Simulation summary

Fm-3m LiI(110) on top of I-42d ZnSnAs2(110), coincidence cell 2
functional: r²SCAN+rVV10 with HSE06 band edges
valence offset (film less substrate): -1.53 eV
conduction offset (film less substrate): 2.79 eV